GaNi₅Se₂ (I4/mmm), 2D form, 2-layer stack by r²SCAN => work function 4.89 eV
(110)-oriented ordered Mg₀.₅Zn₀.₅Pd surface (P4/mmm), 4.2 Å thick layer by GGA-PBEsol => work function 4.27 eV
CoPt2Cu4 (Immm), (100) surface, 4.0 Å film by r²SCAN => work function 4.65 eV
(001)-oriented Au₂PdTi surface (Pmmn), 9.9 Å thick layer by rev-vdW-DF2 => work function 5.00 eV
Ag3Te (I4/mmm), (100) surface, 10.7 Å film by EV93 => work function 3.69 eV
(112̄0)-oriented AlAg₂Ba surface (R3̄m), 11.4 Å thick layer by HISS+SOC => work function 3.15 eV
(110)-oriented Heusler InAu₂Y surface, 9.7 Å thick layer by HSE => work function 3.89 eV
Au2Sn3 (P63/mmc), (0001) surface, 19.7 Å film by r²SCAN => work function 4.33 eV